1. clean Mo(110) surface after addition of 3.6 H/nm², recoil ejection of MoH from the surface, kick along the outward normal to the group MoH as a whole with ligands that it shared with its neighbours, which has 10 Mo-Mo and 2 H-Mo bonds to the surface and whose Mo lies 1.07 Å below the highest atom, 0.84 nm² cell at 0 K: r²SCAN mean length of its Mo-Mo bonds to the surface (before the kick) 2.86 Å, mean length of its H-Mo bonds to the surface (before the kick) 1.98 Å, Mo-H bond length within the group (before the kick) 2.02 Å, total Bader charge of the group (before the kick) -0.37 e, Bader charge of the kicked Mo (before the kick) 0.08 e, mean Bader charge of the Mo bonded to it (before the kick) 0.05 e